First-principles data

[HSE06] aluminium nitride, (Ti_Al + Ca_Al) complex, charge +1, spin 1/2, about C1 symmetry, nucleus: Al with 4 N at 1.85 to 1.90 Å, 1.9 Å from the atom with the most spin, the lower in isotropic coupling's size of 2 such (remark: the isotropic part lacks core polarization): isotropic hyperfine parameter a for ²⁷Al = -27.2 MHz, axial part b of the aluminum-27 hyperfine interaction (A∥ = A_iso + 2b) = 0.80 MHz